Computed values

With vdW-DF2, we obtain for a neutral Sn vacancy (site 3 of 3) in Au₄Ga₃Sn₃ (P3m1) (40 atoms/cell) a near-Fermi-level density of states (DOS, window half-width ≈ 0.4 eV) of 0.363 states/eV per atom. Calculations on Au₃La₆Pd₉Sb₁₀Si₂ (C222) (closely spaced impurity pair) with optB88-vdW yield a near-Fermi-level density of states (DOS, window half-width ≈ 0.4 eV) of 0.373 states/eV per atom. Calculations on a neutral Al vacancy (site 1 of 9) in PtNiAl3 (P3m1) (45-atom cell) with r2SCAN+rVV10 yield a near-Fermi-level density of states (DOS, window half-width ≈ 0.4 eV) of 0.260 states/eV per atom. Calculations on a Pd substitutional on Cu in L21 AlCu₂Ti (1/16 substitution) with r2SCAN yield a near-Fermi-level density of states (DOS, window half-width ≈ 0.4 eV) of 0.397 states/eV per atom. With PBEsol, we obtain for a N substitutional on C (site 4 of 4) in ordered TiTa₀.₅Nb₀.₅C₂ (Pmm2) (1/16 substitution) a near-Fermi-level density of states (DOS, window half-width ≈ 0.4 eV) of 0.296 states/eV per atom. With vdW-DF-C09, we obtain for AuCa₂Sr₂ (C2/m) a near-Fermi-level density of states (DOS, window half-width ≈ 0.4 eV) of 0.926 states/eV per atom. With BLYP, we obtain for a neutral Si vacancy (6-fold site) in Co₆Si₄Zr (P-6m2) (33 atoms/cell) a near-Fermi-level density of states (DOS, window half-width ≈ 0.4 eV) of 0.765 states/eV per atom, a degree of spin polarisation around E_F of -8.72 %, a cell spin magnetic moment of 2.489 μ_B and a largest atomic spin magnetic moment of 0.452 μ_B. With r2SCAN, we obtain for a neutral Sc interstitial in Ca2ScPt7P3 (I-4m2) (26-atom cell) a near-Fermi-level density of states (DOS, window half-width ≈ 0.4 eV) of 0.320 states/eV per atom. Calculations on IrSiZr (Pnma) with HISS+SOC yield a near-Fermi-level density of states (DOS, window half-width ≈ 0.4 eV) of 0.407 states/eV per atom. With PBEsol, we obtain for a Fe substitutional on Mn in Cu₃LiMnSe₄ (P-43m) (1/4 substitution) a near-Fermi-level density of states (DOS, window half-width ≈ 0.4 eV) of 0.409 states/eV per atom, a degree of spin polarisation around E_F of 79.42 %, a cell spin magnetic moment of 13 μ_B and a largest atomic spin magnetic moment of 3.062 μ_B. With BEEF-vdW, we obtain for a neutral Pd antisite on the Sb site (5-fold site) in ordered LaPd₂Sb₁.₅As₀.₅ (P-4m2) (30 atoms/cell) a near-Fermi-level density of states (DOS, window half-width ≈ 0.4 eV) of 0.504 states/eV per atom. With rVV10, we obtain for a neutral Te vacancy (site 3 of 4) in MoTe₈TiW₂ (P1) (24 atoms/cell) a near-Fermi-level density of states (DOS, window half-width ≈ 0.4 eV) of 0.585 states/eV per atom. Calculations on ordered TiTa₀.₅Nb₀.₅Al₅Hg (Pmm2) (dopants far apart) with BLYP yield a near-Fermi-level density of states (DOS, window half-width ≈ 0.4 eV) of 0.513 states/eV per atom. With r2SCAN, we obtain for WSiC2 (R3m) a near-Fermi-level density of states (DOS, window half-width ≈ 0.4 eV) of 0.391 states/eV per atom. Calculations on Au₃Cr₃Pt₂ (Cmmm) with r2SCAN (remark: not the ground state) yield a near-Fermi-level density of states (DOS, window half-width ≈ 0.4 eV) of 0.712 states/eV per atom, a degree of spin polarisation around E_F of 60.07 %, a polycrystalline shear modulus in the Voigt-Reuss-Hill approximation of 47.51 GPa, a polycrystalline Young's modulus (Hill) of 129.4 GPa, a largest atomic spin magnetic moment of 3.806 μ_B and a mixing energy relative to Cr₃Pt₅ and Cr₃Au₅ in the Cmmm structure of 33.52 meV per atom. With HSE06, we obtain for a neutral V vacancy (5-fold site) in V4C3 (Cmmm) (28-atom cell) a near-Fermi-level density of states (DOS, window half-width ≈ 0.4 eV) of 0.389 states/eV per atom. With HSE06, we obtain for a neutral Zr vacancy (site 2 of 2) in N₄ZnZr₈ (P-1) (26 atoms/cell) a near-Fermi-level density of states (DOS, window half-width ≈ 0.4 eV) of 0.440 states/eV per atom. With HISS, we obtain for a Ni substitutional on Co in Co₄IrNb (F-43m) (1/16 substitution) (remark: doubtful: the cell isn't fully relaxed) a near-Fermi-level density of states (DOS, window half-width ≈ 0.4 eV) of 0.261 states/eV per atom, a degree of spin polarisation around E_F of -36.35 %, a cell spin magnetic moment of 30.79 μ_B and a largest atomic spin magnetic moment of 2.249 μ_B. Calculations on ordered Zr₀.₅Ti₀.₅Se₂ (P2/m) with MS-B86bl yield a near-Fermi-level density of states (DOS, window half-width ≈ 0.4 eV) of 0.184 states/eV per atom. With rev-vdW-DF2, we obtain for cubic trivanadium silicide a near-Fermi-level density of states (DOS, window half-width ≈ 0.4 eV) of 1.281 states/eV per atom. With r2SCAN, we obtain for NiAu2In (P4/mmm) a near-Fermi-level density of states (DOS, window half-width ≈ 0.4 eV) of 0.450 states/eV per atom. With r2SCAN, we obtain for Bi substituting for Te (next to 4 Ag and 2 Sb) in Ag3SbTe4 (C2/m) (1 in 12) a near-Fermi-level density of states (DOS, window half-width ≈ 0.4 eV) of 0.411 states/eV per atom. Calculations on Cu₂PdTi₂ (P4/nmm) with r2SCAN yield a near-Fermi-level density of states (DOS, window half-width ≈ 0.4 eV) of 0.517 states/eV per atom. Calculations on In substituting for Al in Rh5Al (Cmmm) (1 in 6) with r2SCAN+rVV10+SOC yield a near-Fermi-level density of states (DOS, window half-width ≈ 0.4 eV) of 1.092 states/eV per atom.